Crystal & Case & Method & Remark & Surface stress along the cell's 5.06 Å edge (positive if tensile) [N/m] & Surface stress perpendicular to the cell's 5.06 Å edge (positive if tensile) [N/m] & Magnitude of the shear surface stress along the cell's 5.06 Å edge [N/m] \\
\hline
freestanding (100)-oriented antipolar Pbca Hf$_{0.5}$Zr$_{0.5}$O$_2$ thin film with a thickness of 12 cation layers & clean slab, Hf and Zr on alternating planes, indexed to a 10.0 × 5.2 × 5.1 Å bulk cell & r2SCAN+rVV10 & not checked against measurements & -2.47 & 0.58 & 0.10 \\